transition-state theory on rev-vdW-DF2//r2SCAN+rVV10 predicts that the reaction Ru(EtCp)2 → C14H17Ru* + H* (by C-H scission; Ru(EtCp)2 = bis(ethylcyclopentadienyl)ruthenium) at a full inhibitor layer of pinacolborane (bound by HBpin → BC6H12O2* + ½ H2; 2.5 per nm²), less one molecule per cell, on clean (0001) facet of Ru (cell footprint 1.57 nm², gas pressure set to 10 Pa) (remark: not checked against measurements; an unconfirmed saddle; with estimated vibrations) has an Arrhenius E$_{a}$ of the reaction from the adsorbed state at 250 °C of 0.10 eV, a base-10 logarithm of the unimolecular rate constant from the adsorbed state in s⁻¹ at 250 °C of 12.2 and a log10 γ (γ = reaction probability per collision) at 250 °C of -1.6.